Computed values

According to r2SCAN + spin-orbit coupling, CsLuGeS3 in P21/m has a magnitude of the valence-band spin splitting of 0.00 meV, a valence-band spin-splitting constant of 0.00 eV Å, a SOC-induced conduction-band spin splitting of 0.00 meV and a conduction-band spin-splitting constant α of 0.00 eV Å.
At the HSE06 level, rhombohedral BaThSb₂ in R3̄m, no. 166 shows a calculated direct gap Eg^dir of 0.81 eV and a calculated band gap including spin-orbit coupling of 0.00 eV.
According to r²SCAN, tetragonal ordered BaMg₀.₅Zn₁.₅In₂ in P4̄m2, no. 115 has an avg. Bader vol. (Ba) of 28.5 Å3, an avg. Bader vol. (Mg) of 9.1 Å3, an avg. Bader vol. (Zn) of 22.9 Å3 and an avg. Bader vol. (In) of 32.3 Å3.
At the r²SCAN level, trigonal LaScAu₂Ga₂ in P3̄m1, no. 164 shows an occupation n_5d per La atom of 2.0, a barycentre of the filled part of the La 5d band referenced to the Fermi energy of -2.33 eV, an occupation n_4f per La atom of 0.2, a barycentre of the filled part of the La 4f band referenced to the Fermi energy of -1.69 eV, an occupation n_3d per Sc atom of 1.8 and a barycentre of the filled part of the Sc 3d band referenced to the Fermi energy of -2.33 eV.